Simulation summary

Ruddlesden-Popper CdRb$_2$Cl$_4$ / r2SCAN+rVV10 / cell volume per atom: 30.8 Å^3/atom
Mg$_2$CuO$_2$F in No. 166 / r²SCAN / electronic dielectric permittivity ε$_{el}$ (r2SCAN meta-GGA): 3.70